Computed values

When Ti3Pt2Ga4 (C2/m) is calculated with r2SCAN, the elastic tensor component C44 is 60.3 GPa, the elastic tensor component C55 is 99.0 GPa, the elastic tensor component C66 is 75.6 GPa, the elastic tensor component C15 is -17.2 GPa, the elastic tensor component C25 is -28.5 GPa and the elastic tensor component C35 is -10.9 GPa.
When ScTe4 (P4/mcc) is calculated with r2SCAN+rVV10, the elastic tensor component C11 is 77.1 GPa, the elastic tensor component C12 is 24.0 GPa, the elastic tensor component C13 is 4.9 GPa, the elastic tensor component C33 is 56.1 GPa, the elastic tensor component C44 is 12.2 GPa and the elastic tensor component C66 is 31.4 GPa.
When Gd6BiO12 (R-3) is calculated with r2SCAN, the elastic tensor component C11 is 226 GPa, the elastic tensor component C12 is 127 GPa, the elastic tensor component C13 is 92.6 GPa, the elastic tensor component C33 is 251 GPa, the elastic tensor component C44 is 51.5 GPa and the elastic tensor component C14 is 1.5 GPa.
We ran r2SCAN on Ag2MgPdF6 (C2/m) (remark: elastically unstable) and found that its elastic tensor component C11 is 82.5 GPa, its elastic tensor component C12 is 43.8 GPa, its elastic tensor component C13 is 49.2 GPa, its elastic tensor component C22 is 108 GPa, its elastic tensor component C23 is 79.4 GPa and its elastic tensor component C33 is 149 GPa.
We ran r2SCAN on Sc2PdAu (P4/mmm) and found that its elastic tensor component C11 is 163 GPa, its elastic tensor component C12 is 95.3 GPa, its elastic tensor component C13 is 99.2 GPa, its elastic tensor component C33 is 159 GPa, its elastic tensor component C44 is 42.2 GPa and its elastic tensor component C66 is 42.6 GPa.
We ran r2SCAN on Hf2Co2Ir2GaAl (P-4m2) and found that its elastic tensor component C11 is 324 GPa, its elastic tensor component C12 is 108 GPa, its elastic tensor component C13 is 157 GPa, its elastic tensor component C33 is 276 GPa, its elastic tensor component C44 is 106 GPa and its elastic tensor component C66 is 60.4 GPa.
We ran r2SCAN+rVV10 on monoclinic Na3YCl6 (P2_1/c) and found that its elastic tensor component C46 is 0.0 GPa.
When Sn5Se4 (P2_1/c) is calculated with r2SCAN+rVV10, the elastic tensor component C46 is 4.7 GPa.